{"formula": "monoclinic In2GaAl3P6", "sg": "Pm", "case": "Ge atom occupying an In lattice site (GeIn) (site 2 of 2), 1 out of 4", "xc": "DD-r²SCANH", "remark": "doubtful", "total spin moment per cell [μB]": 0.000, "largest atomic spin magnetic moment [μB]": 0.000}
{"formula": "tetragonal Fe2Ni12AlGa", "sg": "I4/mmm", "xc": "SOGGA11", "density of states within about 0.4 eV of the Fermi energy [states/eV per atom]": 0.925, "DOS spin polarization near EF [%]": -25.47, "largest atomic spin magnetic moment [μB]": 2.663}
{"formula": "tetragonal Au8Sn(001) slab", "sg": "I4/mmm", "case": "6.1-Å-thick slab", "xc": "LDA", "workfunction [eV]": 4.93}
{"formula": "Ag3GaTe4", "sg": "I-42m", "case": "neutral B interstitial, 32-atom cell", "xc": "r²SCAN", "density of states within about 0.4 eV of the Fermi energy [states/eV per atom]": 0.476}
{"formula": "orthorhombic Nb3N(001) slab", "sg": "Pnma", "case": "8.1-Å-thick slab", "xc": "vdW-DF-cx", "theoretical E_gap [eV]": 0.00}
{"formula": "tetragonal Pd7CuAs2(100) slab", "sg": "I4/mmm", "case": "7.9-Å-thick slab", "xc": "r²SCAN", "workfunction [eV]": 4.65}
{"formula": "tetragonal Cu8Si", "sg": "I4/mmm", "xc": "GGA-PBEsol", "elastic stiffness coefficient c33 [GPa]": 209.4, "elastic stiffness coefficient c44 [GPa]": 85.34, "Poisson's ratio νH in the Hill approximation": 0.358, "vL (polycrystal) [km s⁻¹]": 5.260, "transverse sound velocity vt of the polycrystalline aggregate [km s⁻¹]": 2.473, "θD from elastic constants [K]": 368.2}
{"formula": "rhombohedral Cs2Rb2HgBi2", "sg": "R-3m", "case": "Sb atom occupying a Bi lattice site (SbBi), 25% Sb doping", "xc": "HSE", "theoretical maximum gap around the Fermi energy [eV]": 0.921, "theoretical E_gap (HOMO-LUMO) [eV]": 0.921}
{"formula": "NbPd3", "sg": "P63/mmc", "xc": "LAK", "density of states within about 0.4 eV of the Fermi energy [states/eV per atom]": 0.560}
{"formula": "hcp Co", "sg": "P63/mmc", "xc": "GGA-PBEsol", "a-axis length [Å]": 2.452, "lattice parameter c [Å]": 3.961, "ρ_calc [g/cm3]": 9.489, "average nearest-neighbor distance [Å]": 2.435, "mean Co–neighbor distance (12 nearest neighbors) [Å]": 2.443, "measured": "a = 2.5, c = 4.05 Å (α, hcp, phase stable below 450 C), density = 8.9 g/cm³ (α, hcp, 293 K)"}
{"formula": "hexagonal Ca2Mg3Zn(10-10) slab", "sg": "P6_3/mmc", "case": "5.3-Å-thick slab", "xc": "r²SCAN", "average nearest-neighbor distance [Å]": 3.078, "geometric slab thickness excluding atomic radii [Å]": 3.804, "shortest interatomic distance d_min [Å]": 2.885}
{"formula": "Sc5Ru4Rh", "sg": "P4/mmm", "case": "(110) surface, 4.5 Å film", "xc": "r²SCAN", "density of states within about 0.2 eV of the Fermi energy [states/eV per atom]": 0.735}
{"formula": "SnSi7", "sg": "P21/m", "case": "neutral Si vacancy (site 6 of 7), 32-atom cell, Si-rich", "xc": "LDA", "remark": "doubtful: it includes the strain energy of another functional's geometry", "E_f [eV]": 2.98}
{"formula": "hexagonal Bi2Ge3O9", "sg": "P6_3/m", "case": "Mg atom occupying a Bi lattice site (MgBi), 1 out of 4", "xc": "r²SCAN", "remark": "doubtful: the moment doesn't fit the electron count, so bands are partly filled on this k-mesh", "theoretical maximum gap around the Fermi energy [eV]": 3.859, "theoretical E_gap (HOMO-LUMO) [eV]": 0.000}
{"formula": "tetragonal CuCdHgAlS4", "sg": "I-4", "xc": "r²SCAN", "θD from elastic constants [K]": 264.2}
{"formula": "tetragonal MgCu4Zn3", "sg": "P4/mmm", "case": "neutral vacancy on the Cu sublattice (VCu), supercell of 32 atoms", "xc": "HSE", "density of states within about 0.4 eV of the Fermi energy [states/eV per atom]": 0.220}
{"formula": "monoclinic BaO6Br2(110) slab", "sg": "C2/c", "case": "12.3-Å-thick slab", "xc": "HSEsol", "remark": "doubtful: it includes the strain energy of another functional's geometry", "surface energy [J m-2]": 0.26}
{"formula": "CdSnCl6", "sg": "R-3", "case": "(10-10) surface, 9.0 Å film", "xc": "HSE", "theoretical Eg^dir [eV]": 2.801}
{"formula": "Ru3PtNi2", "sg": "Pmma", "case": "(100) surface, 7.4 Å film", "xc": "SOGGA", "workfunction [eV]": 5.12}
{"formula": "tetragonal Ba4BiSe2", "sg": "I4_1/amd", "case": "S atom occupying a Se lattice site (SSe), 1 out of 8", "xc": "GGA-PBEsol", "substitution energy E_sub [eV]": -0.14}
{"formula": "monoclinic Ni2AuAgSn4(010) slab", "sg": "C2/m", "case": "8.2-Å-thick slab", "xc": "LDA", "remark": "doubtful: it includes the strain energy of another functional's geometry", "surface energy [J m-2]": 1.33}
{"formula": "monoclinic Nb3WMo2(010) slab", "sg": "Cm", "case": "4.8-Å-thick slab", "xc": "BEEF-vdW", "density of states within about 0.2 eV of the Fermi energy [states/eV per atom]": 1.062}
{"formula": "monoclinic Sn2GeSi", "sg": "Cm", "case": "neutral antisite Ge on the Si sublattice (GeSi) (site 1 of 3), supercell of 24 atoms", "xc": "HSE", "remark": "doubtful: the average over energy may be far from the value at the Fermi level itself, and can even change the other way", "density of states within about 0.4 eV of the Fermi energy [states/eV per atom]": 0.019}
{"formula": "orthorhombic BeHgS2", "sg": "Pmn2_1", "xc": "r²SCAN", "bulk modulus K [GPa]": 71}
{"formula": "trigonal VMo3Ga2C2(11-20) slab", "sg": "P3m1", "case": "4.5-Å-thick slab", "xc": "HSE", "theoretical E_gap [eV]": 0.00}
{"formula": "Mg3Zn2In", "case": "film, in (110) orientation,, film thickness ~9 Å, plane indexed on the ordered lattice", "xc": "SG4", "workfunction [eV]": 3.71}
{"formula": "tetragonal CdZnSiGeAs4", "sg": "I-4", "xc": "LDA+U", "me* [m_0]": 0.04}
{"formula": "rock-salt ScN", "sg": "Fm-3m", "case": "neutral N interstitial, 32-atom cell", "xc": "r²SCAN", "maximum host-atom displacement Δr_max [Å]": 0.603}
{"formula": "Sc2RuNi", "sg": "P4/mmm", "xc": "HSE", "remark": "doubtful", "mean Fermi speed [10⁵ m/s]": 5.585}
{"formula": "orthorhombic Y3AsS2", "sg": "Immm", "case": "neutral B interstitial (B_i), relative to the pure elements, supercell of 30 atoms", "xc": "PET-MAD-S 1.6 (machine-learned potential)", "E_f [eV]": 2.92}
{"formula": "tetragonal Sc4RhAg3", "sg": "P4/mmm", "xc": "HSE", "density of states within about 0.4 eV of the Fermi energy [states/eV per atom]": 0.573}
{"formula": "rhombohedral YZnPS", "sg": "R-3m", "xc": "HISS", "theoretical Eg^dir [eV]": 2.347, "harmonic mean of the directional hole effective masses [m_0]": 0.408}